Simulation summary

orthorhombic GeSiO4(110) [C222_1], 15.2-Å-thick slab | DFT (PBE) | surface energy: 0.90 J/m2
chalcopyrite InGaP2(110), 8.0-Å-thick slab | DFT (PBE) (remark: doubtful: it includes the strain energy of another functional's geometry) | surface energy: 0.64 J/m2
monoclinic Ga3AlN2P2(010) [Cm], 5.3-Å-thick slab | DFT (PBEsol) | surface energy: 1.06 J/m2
C54 TiSi2 [Fddd], (001) surface, 17.0 Å film | PET-MAD-S 1.6 (machine-learned potential) | surface energy: 1.94 J/m2
orthorhombic Ni2GeNb(100) [Pmmn], 8.0-Å-thick slab | PET-MAD-S 1.6 (machine-learned potential) | surface energy: 2.21 J/m2
orthorhombic PtCu5(010) [Cmmm], 16.1-Å-thick slab | r2SCAN meta-GGA | surface energy: 1.78 J/m2
tetragonal HgCd2SeTe2(100) [I-4m2], 6.9-Å-thick slab | DFT (PBE) | surface energy: 0.20 J/m2
rutile OsO2(001), 9.6-Å-thick slab | DFT (PBEsol) | surface energy: 2.28 J/m2
tetragonal SrCaTi2O6(100) [I-42m], 10.8-Å-thick slab | DFT (PBE) (remark: doubtful: it includes the strain energy of another functional's geometry) | surface energy: 0.85 J/m2
tetragonal AgCuIn4(100) [I422], 6.8-Å-thick slab | PET-OMAD-S (machine-learned potential) | surface energy: 0.65 J/m2
α-cristobalite GeO2(001), 10.8-Å-thick slab | rSCAN (remark: doubtful: it includes the strain energy of another functional's geometry) | surface energy: 1.71 J/m2
rock-salt HfC(110), 8.1-Å-thick slab | PET-OMat-S (machine-learned potential) | surface energy: 3.38 J/m2; vs measured: HfC (phase not stated): mean surface energy = 1.825 J/m² (1773 K, multiphase equilibrium)
beta-MoSi2(0001) [P6_222], 4.4-Å-thick slab | rev-vdW-DF2 (remark: doubtful: it includes the strain energy of another functional's geometry) | surface energy: 2.34 J/m2
monoclinic BaPSe3(010) [P2_1/c], 16.3-Å-thick slab | MACE-MPA-0 (machine-learned potential) | surface energy: 0.33 J/m2
β-HgS(110) [F-43m], 22.9-Å-thick slab | PBEsol+D3(BJ) (remark: doubtful: it includes the strain energy of another functional's geometry) | surface energy: 0.47 J/m2
monoclinic Ga2Al2GeO8(001) [C2/m], 15.2-Å-thick slab | r2SCAN+D3(BJ) (remark: doubtful: it includes the strain energy of another functional's geometry) | surface energy: 1.82 J/m2
rhombohedral Bi(11-20), 11.5-Å-thick slab | WC | surface energy: 0.47 J/m2; vs measured: Bi (phase not stated): mean surface energy = 0.55 J/m² (523 K, approximate value)
monoclinic Al2InGa3Sb6(010) [Cm], 19.7-Å-thick slab | DFT (PBEsol) | surface energy: 0.60 J/m2
rhombohedral ZnSnAsSb(11-20) [R3m], 10.6-Å-thick slab | r2SCAN+SOC (remark: doubtful: it includes the strain energy of another functional's geometry) | surface energy: 0.54 J/m2
monoclinic MnFe3(010) [C2/m], 6.0-Å-thick slab | DFT-LDA (remark: doubtful) | surface energy: 3.76 J/m2
1T-PtTe2(11-20), 8.1-Å-thick slab | DFT (PBEsol) (remark: doubtful: it includes the strain energy of another functional's geometry) | surface energy: 0.95 J/m2
B1 YN(110), 3.4-Å-thick slab | DFT-LDA (remark: doubtful: it includes the strain energy of another functional's geometry) | surface energy: 1.93 J/m2
IrCuAl2 [Cmme], (110) surface, 8.7 Å film | PBE+rVV10L (remark: doubtful: it includes the strain energy of another functional's geometry) | surface energy: 1.86 J/m2
monoclinic YSc3In2N6(100) [C2/m], 4.9-Å-thick slab | DFT (PBEsol) | surface energy: 2.31 J/m2
rhombohedral InGaAl2Sb4(11-20) [R3m], 8.8-Å-thick slab | DFT (PBE) (remark: doubtful: it includes the strain energy of another functional's geometry) | surface energy: 0.43 J/m2
rock-salt ScN(001) [Fm-3m], 11.3-Å-thick slab | DFT (PBE) | surface energy: 1.18 J/m2
monoclinic WAs2(100) [C2/m], 4.0-Å-thick slab | DFT (PBEsol) (remark: doubtful: it includes the strain energy of another functional's geometry) | surface energy: 1.38 J/m2
hexagonal RuRh(11-20) [P-6m2], 5.4-Å-thick slab | PET-MAD-S 1.6 (machine-learned potential) | surface energy: 3.08 J/m2
rock-salt ZrC [Fm-3m], (110) surface, 11.6 Å film | DFT-LDA (remark: doubtful: it includes the strain energy of another functional's geometry) | surface energy: 3.66 J/m2; vs measured: ZrC (Fm-3m): mean surface energy = 0.9 J/m²
tetragonal SrAuSi3(100) [I4mm], 8.8-Å-thick slab | r2SCAN+D3(BJ) (remark: doubtful: it includes the strain energy of another functional's geometry) | surface energy: 0.97 J/m2
Sr2HfTiO6 [I4/m], (100) surface, 11.1 Å film | MACE-MPA-0 (machine-learned potential) | surface energy: 1.02 J/m2
Pb3STe2 [I4/mmm], (100) surface, 4.5 Å film | DFT (PBEsol) | surface energy: 0.21 J/m2